DFT results

| Compound | Space group | Method | Valence-band separation Ev1 − Ev2 [eV] |
|---|---|---|---|
| KCu2Br2Cl | Cmcm, no. 63 | r²SCAN+rVV10 | 0.00 |
| CsCaTmCl6 | P312, no. 149 | r²SCAN+rVV10 | 0.00 |
| Rb2PtI4Br2 | I4/mmm, no. 139 | r²SCAN+rVV10 | 0.31 |
| LaSAt | R-3m, no. 166 | r²SCAN+rVV10 | 0.31 |
| C13H11NO5 | P-1, no. 2 | r²SCAN+rVV10 | 0.24 |
| C4H7N5O | P-1, no. 2 | r²SCAN+rVV10 | 0.14 |
| KYSe2 | R-3m | r²SCAN+rVV10 | 0.00 |
| C10H8N14O10 | P-1 | r²SCAN+rVV10 | 0.37 |
| hexagonal BiPO4 | P3_121, no. 152 | DFT (r2SCAN) | 0.00 |
| LiBaCoH6 | P312 | DFT (r2SCAN) | 0.00 |
| Hg3GeTe2F6 | C2/m, no. 12 | r²SCAN+rVV10 | 0.26 |
| ordered KBr0.625Cl0.375 | R-3m, no. 166 | r²SCAN+rVV10 | 0.00 |
| RbK2CaI5 | Immm, no. 71 | r²SCAN+rVV10 | 0.02 |
| (H3O)SO3Cl | Pnma, no. 62 | r²SCAN+rVV10 | 0.00 |
| scheelite-type NH4TcO4 | - | r²SCAN+rVV10 | 0.00 |
| C12H10CdN2O8 | P2/c, no. 13 | r²SCAN+rVV10 | 0.00 |
| KTlB2Cl8 | R-3, no. 148 | r²SCAN+rVV10 | 0.00 |
| SrPb2Br6 | C2/m, no. 12 | r²SCAN+rVV10 | 0.00 |
| Cd2Zn2SF6 | Fd-3m, no. 227 | DFT (r2SCAN) | 0.00 |
| Na2TlSn2Cl7 | Imm2, no. 44 | r²SCAN+rVV10 | 0.26 |
| C8H16F4O2Te | P-1 | r²SCAN+rVV10 | 0.17 |
| spinel MgGa2O4 | Fd-3m | DFT (r2SCAN) | 0.00 |
| CsHgSbCl6 | P312, no. 149 | r²SCAN+rVV10 | 0.71 |
| Rb2LiBaBr5 | Cmc2_1, no. 36 | r²SCAN+rVV10 | 0.00 |